monoclinic Sr$_{3}$Ce$_{2}$ThN$_{6}$ in C2/m, no. 12 was studied in r2SCAN meta-GGA, where its mean electron mass equals 11.00 m_e. rhombohedral La$_{2}$ZnSnO$_{6}$ in R-3, no. 148 was studied in r2SCAN meta-GGA, where its mean electron mass equals 0.56 m_e. Ra3Co2H12 in P-3m1 was studied in r2SCAN meta-GGA, where its mean electron mass equals 1.50 m_e. Within r²SCAN+rVV10, rhombohedral Tl$_{4}$CePu$_{3}$S$_{8}$ in R-3m, no. 166 is found to have a mean electron mass of 6.30 m_e. trigonal Dy$_{2}$GeBr$_{2}$ in P-3m1, no. 164 was studied in r²SCAN+rVV10, where its mean electron mass equals 0.29 m_e. Within r²SCAN+rVV10, orthorhombic CaThBr$_{6}$ in Pmma, no. 51 is found to have a mean electron mass of 15.00 m_e. Within r²SCAN+rVV10, monoclinic SrEuI$_{4}$ in P2/m, no. 10 is found to have a mean electron mass of 0.62 m_e. Within r²SCAN+rVV10, triclinic C$_{26}$H$_{22}$N$_{2}$O$_{10}$S$_{2}$ in P-1, no. 2 is found to have a mean electron mass of 28.00 m_e. Within r2SCAN meta-GGA, tetragonal Na$_{6}$CuCl$_{8}$ in I4/mmm, no. 139 is found to have a mean electron mass of 14.00 m_e. Within r2SCAN meta-GGA, alpha-zinc phosphate is found to have a mean electron mass of 0.46 m_e. rhombohedral KIn$_{2}$AcBr$_{6}$ in R3, no. 146 was studied in r²SCAN+rVV10, where its mean electron mass equals 1.30 m_e. monoclinic K$_{2}$MnBr$_{4}$ in P2$_{1}$/m, no. 11 was studied in r²SCAN+U+rVV10, where its mean electron mass equals 0.47 m_e. monoclinic RbLa(NH$_{2}$)$_{4}$ in C2/c, no. 15 was studied in r2SCAN meta-GGA, where its mean electron mass equals 0.51 m_e. RbDy(CO3)2 in C2/c was studied in r2SCAN meta-GGA, where its mean electron mass equals 1.20 m_e. Within r²SCAN+rVV10, monoclinic Ba$_{2}$MgIn$_{2}$As$_{4}$ in C2/m, no. 12 is found to have a mean electron mass of 0.32 m_e. Within r²SCAN+rVV10, monoclinic PtGa$_{2}$Br$_{8}$ in C2/m, no. 12 is found to have a mean electron mass of 5.40 m_e. trigonal Tl$_{2}$Cr$_{2}$SnS$_{6}$ in P-31m, no. 162 was studied in r2SCAN meta-GGA, where its mean electron mass equals 0.51 m_e. trigonal Ni$_{3}$P$_{2}$Se$_{8}$ in P-3m1, no. 164 was studied in r²SCAN+rVV10, where its mean electron mass equals 0.36 m_e. trigonal PbPdUO$_{6}$ in P-31c, no. 163 was studied in r2SCAN meta-GGA, where its mean electron mass equals 2.80 m_e. Within r²SCAN+U, BaMnMoO6 in P312 is found to have a mean electron mass of 3.80 m_e. Within r2SCAN meta-GGA, CuPt-ordered Ga$_{0.5}$Al$_{0.5}$As is found to have a mean electron mass of 0.10 m_e. Within r²SCAN+rVV10, triclinic C$_{8}$H$_{8}$Cl$_{2}$N$_{4}$ in P-1, no. 2 is found to have a mean electron mass of 4.00 m_e. Within r²SCAN+rVV10, monoclinic ordered CaBr$_{1.5}$Cl$_{0.5}$ in C2/m, no. 12 is found to have a mean electron mass of 0.85 m_e. monoclinic NbF$_{5}$ (niobium pentafluoride) in C2/m, no. 12 was studied in r²SCAN+rVV10, where its mean electron mass equals 5.70 m_e.